- CuMgS4Sn [#74], neutral S-on-Cu antisite defect, 28-atom simulation cell: r2SCAN-L (remark: doubtful: the cell, or its vacuum, may be too small for this result) density of states within about 0.4 eV of the Fermi energy 0.442 states/eV per atom
- rhombohedral AlBiO3: HSE06 calculated widest gap in the density of states around EF 4.224 eV, calculated ε(lowest unoccupied) − ε(highest occupied) 4.224 eV
- Al2Se2Te [I41md], Bi substituting for Se, 1 in 16: r²SCAN net magnetic moment of the simulation cell (spin only) 1 μB, largest local magnetic moment (spin contribution) 0.204 μB
- Pb8SSe3Te4 [#166], neutral vacant Pb site (next to 3 Se and 3 Te), 32-atom supercell, referenced to the pure elements: PBEsol E_f 2.08 eV
- GeSb2Te4 [R3m], V substituting for Sb (site 2 of 2), 1 in 8: PBEsol+DMFT max. long-lived d moment (PM state) 3.169 μB, largest equal-time local magnetic moment of any d shell 3.361 μB
- SSb2SeTe, neutral Se-on-S antisite defect (site 2 of 2) in a sheet, 20-atom simulation cell: HSEsol ionisation energy 5.38 eV
- CdCl2SSn [#63]: HSE06 electron band mass 0.43 m_e
- As2CaFeNi(100) surface [#119], 4.0 Å thick: WC (remark: not the ground state) E_vac − EF 4.45 eV